Simulation summary

We ran r2SCAN+rVV10 on NiSiSe (#29) (remark: doubtful: the gap is so narrow that the bands may be inverted) and found that its harmonic mean of the directional hole effective masses is 0.367 m_e.